First-principles data

δ′-dititanium nitride, (0 0 1) facet, Ti-terminated, with N beneath
functional: DFT (r2SCAN)
Ti surface-atom displacement along the outward normal, referenced to the slab center: -0.25 Å

monoclinic YMoO4 (C2/c, monoclinic), (0 1 0) facet, terminated by 2 O, with Y beneath
functional: r2SCAN+U
O surface-atom displacement along the outward normal, referenced to the slab center: -0.01 Å

orthorhombic potassium hydrogen cyanamide (P2_12_12_1, orthorhombic), (0 0 1) facet, H-terminated, with CNH beneath
functional: r2SCAN+rVV10
H surface-atom displacement along the outward normal, referenced to the slab center: 0.68 Å

monoclinic CaAgGe2O6 (C2/c, monoclinic), (1 1 0) facet, O-terminated, with Ca beneath
functional: DFT (r2SCAN)
O surface-atom displacement along the outward normal, referenced to the slab center: 0.12 Å

monoclinic Sc5TiN6 (C2/m, monoclinic), (1 3 1) facet, Sc5TiN6-terminated, with Sc5TiN6 beneath
functional: DFT (r2SCAN)
N surface-atom displacement along the outward normal, referenced to the slab center: -0.03 Å
Sc surface-atom displacement along the outward normal, referenced to the slab center: -0.05 Å
Ti surface-atom displacement along the outward normal, referenced to the slab center: -0.20 Å

double perovskite Pb2MgTeO6 (Fm-3m, cubic), (1 1 0) facet, terminated by 2 O, with Pb2MgTeO2 beneath
functional: DFT (r2SCAN)
O surface-atom displacement along the outward normal, referenced to the slab center: -0.07 Å

monoclinic lanthanum tantalate (C2/c, monoclinic), (1 1 0) facet, LaO-terminated, with O beneath
functional: DFT (r2SCAN)
O surface-atom displacement along the outward normal, referenced to the slab center: 0.18 Å
La surface-atom displacement along the outward normal, referenced to the slab center: -0.26 Å

rhombohedral Sc4PtZn2Ga (R-3m, rhombohedral), (10-11) facet, terminated by a half layer of Ga, with Sc beneath
functional: DFT (r2SCAN)
Ga surface-atom displacement along the outward normal, referenced to the slab center: -0.23 Å